Simulation summary

gaseous MoF4Cl⁻, triplet, anion of: chlorotetrafluoromolybdenum | ωB97M-V//ωB97X-D3(BJ) (remark: the singlet is spin-contaminated, so the true gap is probably about twice this) | S–T gap E_singlet − E_triplet (without ZPVE): 0.38 eV
gaseous MoO(OMe)⁺, triplet, cation of: methoxooxomolybdenum | B2GP-PLYP-D3(BJ)//ωB97X-D3(BJ) (remark: the singlet is spin-contaminated, so the true gap is probably about twice this) | S–T gap E_singlet − E_triplet (without ZPVE): 0.28 eV
gaseous PtS, name: platinum monosulfide | PBE0-D3(BJ)//ωB97X-D3(BJ) (remark: the singlet is spin-contaminated, so the true gap is probably about twice this) | S–T gap E_singlet − E_triplet (without ZPVE): 0.24 eV
gaseous WFCl, name: chlorofluorotungsten | r²SCAN-D4//ωB97X-D3(BJ) (remark: the singlet is spin-contaminated, so the true gap is probably about twice this; a ground state's spin is unsure) | S–T gap E_singlet − E_triplet (without ZPVE): -0.13 eV
gaseous Mg(NMe2)⁺, triplet, cation of: (dimethylamido)magnesium | B2GP-PLYP-D3(BJ)//ωB97X-D3(BJ) (remark: a ground state's spin is unsure) | S–T gap E_singlet − E_triplet (without ZPVE): 0.05 eV
gaseous V(OiPr)2⁻, triplet, anion of: diisopropoxovanadium | r²SCAN-D4//ωB97X-D3(BJ) (remark: the singlet is spin-contaminated, so the true gap is probably about twice this) | S–T gap E_singlet − E_triplet (without ZPVE): 0.18 eV
gaseous Ir(PH3)⁻, triplet, anion of: (phosphine)iridium | PBE0-D3(BJ)//ωB97X-D3(BJ) (remark: the singlet is spin-contaminated, so the true gap is probably about twice this; a ground state's spin is unsure) | S–T gap E_singlet − E_triplet (without ZPVE): 0.07 eV
gaseous VS2⁻, triplet, anion of: vanadium disulfide | B2GP-PLYP-D3(BJ)//ωB97X-D3(BJ) (remark: the singlet is spin-contaminated, so the true gap is probably about twice this; spin-contaminated) | S–T gap E_singlet − E_triplet (without ZPVE): 0.51 eV